compound  space group  system  method  remark  result
α-Al<sub>2</sub>O<sub>3</sub>  R-3c, no. 167  defect pair of a C substitutional on Al and a F substitutional on O, charge +3, spin 1/2, about C1 symmetry, nucleus: O with 4 Al at 1.87 to 2.06 Å, 2.43 Å from the atom with the most spin  r2SCAN on HSE06 geometries  the sign means little, as η is near 1  e²qQ/h for ¹⁷O 1.26 MHz
MgO  Fm-3m  N on O's site next to N on O's site, charge +1, spin 1/2, about D2h symmetry, nucleus: O with 6 Mg at 2.05 to 2.19 Å, 2.78 Å from the atom with the most spin, mean of 4 alike  DD-PBE0 on HSE06 geometries  this charge is never the stable one; the sign means little, as η is near 1  e²qQ/h for ¹⁷O 1.19 MHz
tetragonal rutile SnO<sub>2</sub>  -  Os substitutional on Sn, charge +3, spin 1/2, about D2h symmetry, nucleus: O with 3 Sn at 2.05 to 2.08 Å, 3.61 Å from the atom with the most spin, mean of 4 alike  r2SCAN on HSE06 geometries  -  e²qQ/h for ¹⁷O 6.40 MHz; Voronoi spin population of the atom 0.004 electrons
hafnium zirconium oxide HfZrO<sub>4</sub>  Pc, no. 7  defect pair of a Si substitutional on Hf and an interstitial H atom, polar orthorhombic phase, Hf and Zr in alternate (001) planes, charge 0, spin 1/2, about C1 symmetry, nucleus: O with 1 Si at 1.64 Å, 1 Hf at 2.21 Å and 1 Zr at 2.22 Å, 1.64 Å from the atom with the most spin  PBEsol on HSE06 geometries  this charge is never the stable one; the sign means little, as η is near 1  e²qQ/h for ¹⁷O -2.69 MHz
rutile TiO<sub>2</sub>  P4<sub>2</sub>/mnm, no. 136  Rh substitutional on Ti, charge +2, spin 3/2, about C2 symmetry, nucleus: O with 1 Rh at 1.95 Å and 2 Ti at 1.96 to 1.99 Å, 1.95 Å from the atom with the most spin, mean of 2 alike  r2SCAN on HSE06 geometries  the ground state is unsure  e²qQ/h for ¹⁷O -3.76 MHz; Voronoi spin population of the atom 0.130 electrons
hexagonal La<sub>2</sub>O<sub>3</sub>  -  defect pair of a Si substitutional on La and a missing O atom, charge 0, spin 1/2, on the O site with 4 La at a mean 2.39 Å, about Cs symmetry, nucleus: O with 4 La at 2.36 to 2.41 Å, 4.66 Å from the atom with the most spin  HSE  this charge is never the stable one; the sign means little, as η is near 1  e²qQ/h for ¹⁷O -0.56 MHz; electric field gradient asymmetry parameter 0.93
beta-Ga<sub>2</sub>O<sub>3</sub>  -  defect pair of a C substitutional on O and a Ge substitutional on Ga, charge 0, spin 1/2, on the Ga site with 4 O at a mean 1.84 Å and the O site with 3 Ga at a mean 1.87 Å, about C1 symmetry, nucleus: O with 1 Ge at 1.79 Å and 2 Ga at 1.98 to 2.03 Å, 2.97 Å from the atom with the most spin  HSE  the sign means little, as η is near 1  e²qQ/h for ¹⁷O 5.55 MHz; electric field gradient asymmetry parameter 0.90
wurtzite ZnO  P6<sub>3</sub>mc, no. 186  defect pair of an Ag substitutional on Zn and a N substitutional on O, charge +1, spin 1/2, about Cs symmetry, nucleus: O with 4 Zn at 1.95 to 1.99 Å, 4.78 Å from the atom with the most spin, mean of 2 alike  r2SCAN on HSE06 geometries  this charge is never the stable one; the ground state is unsure  e²qQ/h for ¹⁷O -0.87 MHz; Voronoi spin population of the atom -0.010 electrons
zircon (ZrSiO<sub>4</sub>)  -  defect pair of a La substitutional on Zr and a missing O atom, charge -2, spin 1/2, about Cs symmetry, nucleus: O with 1 Si at 1.72 Å and 2 Zr at 2.08 to 2.21 Å, 4.37 Å from the atom with the most spin, mean of 2 alike  PBEsol on HSE06 geometries  the sign means little, as η is near 1  e²qQ/h for ¹⁷O 2.05 MHz
InGaZnO4  P2/m  W on In's site next to Zn on Ga's site, Ga and Zn ordered in rows, charge 0, spin 1, on the In site with 6 O at a mean 2.19 Å, about Cs symmetry, nucleus: O with 1 W at 2.03 Å, 1 Zn at 2.05 Å and 2 In at 2.19 to 2.24 Å, 2.03 Å from the atom with the most spin, mean of 2 alike  r2SCAN on HSE06 geometries  sensitive to the k-mesh  e²qQ/h for ¹⁷O 0.64 MHz; Voronoi spin population of the atom 0.048 electrons
HfO2  Pca21  Al on Hf's site next to Y on Hf's site, charge -1, spin 1/2, about C1 symmetry, nucleus: O with 1 Al at 1.90 Å, 1 Hf at 2.29 Å and 1 Y at 2.56 Å, with the most spin  r2SCAN on HSE06 geometries  this charge is never the stable one; the electron may be partly the host's own  e²qQ/h for ¹⁷O -10.3 MHz; Voronoi spin population of the atom 0.652 electrons
α-quartz SiO<sub>2</sub>  P3<sub>2</sub>21, no. 154  defect pair of a Zr substitutional on Si and a Zr substitutional on Si, charge +1, spin 1/2, about C1 symmetry, nucleus: O with 2 Zr at 2.10 to 2.17 Å, with the most spin  r2SCAN on HSE06 geometries  -  e²qQ/h for ¹⁷O -14.3 MHz; Voronoi spin population of the atom 0.842 electrons
monoclinic ZrO<sub>2</sub>  P2<sub>1</sub>/c, no. 14  defect pair of a La substitutional on Zr and a N substitutional on O, charge -1, spin 1/2, on the O site with 4 Zr at a mean 2.21 Å, about C1 symmetry, nucleus: O with 3 Zr at 2.05 to 2.17 Å, 2.85 Å from the atom with the most spin  r2SCAN on HSE06 geometries  this charge is never the stable one  e²qQ/h for ¹⁷O -0.50 MHz; Voronoi spin population of the atom 0.031 electrons
argutite (GeO<sub>2</sub>)  -  defect pair of a Si substitutional on Ge and a missing Ge atom, charge -2, spin 1, about C1 symmetry, nucleus: O with 2 Ge at 1.77 to 1.78 Å, 2.91 Å from the atom with the most spin  HSE  the sign means little, as η is near 1  e²qQ/h for ¹⁷O -6.86 MHz; electric field gradient asymmetry parameter 0.95
tetragonal SrTiO<sub>3</sub>  I4/mcm, no. 140  Ru substitutional on Ti, charge -1, spin 1/2, about C4h symmetry, nucleus: O with 1 Ti at 1.89 Å, 1 Ru at 2.00 Å and 3 Sr at 2.68 to 2.85 Å, 2.0 Å from the atom with the most spin, mean of 4 alike  r2SCAN on HSE06 geometries  some of the distortion may be the host's own  e²qQ/h for ¹⁷O -3.07 MHz; Voronoi spin population of the atom 0.057 electrons
HfSiO<sub>4</sub>  I4<sub>1</sub>/amd, no. 141  defect pair of a Si-on-Hf antisite and a missing Hf atom, charge -1, spin 1/2, about C1 symmetry, nucleus: O with 1 Si at 1.70 Å and 1 Hf at 2.36 Å, with the most spin  r2SCAN on HSE06 geometries  -  e²qQ/h for ¹⁷O -12.9 MHz; Voronoi spin population of the atom 0.785 electrons